a-InGaZnO4 with surface OH (rearranged structure) after OH → Br exchange at 1.7 sites/nm², 1.16 nm² surface cell by r2SCAN+rVV10 (remark: one patch of a glass that a learned potential made) → shift of the vacuum level from the unmodified surface (against the potential deep in the slab) 0.64 eV